## hexagonal GaN, (B_Ga–Mn_Ga) defect complex, charge +2, Cs symmetry, local vibrational mode: the 5th highest of 8 found about its light atoms, mostly of atoms other than the defect's B, in a phonon gap
r²SCAN results
remark: its lab check passed, but had no case like this
change in harmonic vibrational frequency upon ¹⁵N labeling of one ¹⁴N located 1.53 Å from the B of the defect: -8.1 cm-1

## hexagonal La2O3, (Y_La–H_i) defect complex, charge -1, Cs symmetry, local vibrational mode: the highest of 4
r²SCAN results
H→D isotope shift of the defect's harmonic vibrational frequency: -273.6 cm-1
H/D wavenumber ratio in the harmonic approximation on deuteration of the defect: 1.373

## HfO2 (space group Pca21), (Si_Hf–Si_Hf) defect complex, charge -2, C1 symmetry, local vibrational mode: the 7th highest of 7
r²SCAN results
remark: its lab check passed, but had no case like this; may lie within the host's longitudinal optical band
harmonic isotope shift for ²⁸Si → ³⁰Si at both Si atoms of the defect: -4.4 cm-1